| compound | symmetry | functional | result |
|---|---|---|---|
| Zr5Zn4 | P63/mcm | r²SCAN | electrons per atom (filled shells, Zr 4d) 3.4; band centre from the Fermi level (filled shells, Zr 4d) -1.43 eV; electrons per atom (filled shells, Zn 3d) 9.9; band centre from the Fermi level (filled shells, Zn 3d) -7.05 eV |
| Y4Ga2Si5 | P2/m | r²SCAN | electrons per atom (filled shells, Y 4d) 2.2; band centre from the Fermi level (filled shells, Y 4d) -2.46 eV; electrons per atom (filled shells, Ga 4s) 1.0; band centre from the Fermi level (filled shells, Ga 4s) -7.69 eV; electrons per atom (filled shells, Ga 4p) 2.3; band centre from the Fermi level (filled shells, Ga 4p) -3.45 eV |
| CuGa3 | Immm | r²SCAN | electrons per atom (filled shells, Cu 3d) 9.6; band centre from the Fermi level (filled shells, Cu 3d) -3.98 eV; electrons per atom (filled shells, Ga 4s) 1.1; band centre from the Fermi level (filled shells, Ga 4s) -6.31 eV; electrons per atom (filled shells, Ga 4p) 2.1; band centre from the Fermi level (filled shells, Ga 4p) -3.78 eV |
| CaFeTa2N4 | Cmcm | r²SCAN | electrons per atom (filled shells, Fe 3d) 6.5; band centre from the Fermi level (filled shells, Fe 3d) -3.10 eV; electrons per atom (filled shells, Ta 5d) 3.1; band centre from the Fermi level (filled shells, Ta 5d) -4.87 eV; electrons per atom (filled shells, N 2p) 4.3; band centre from the Fermi level (filled shells, N 2p) -5.17 eV |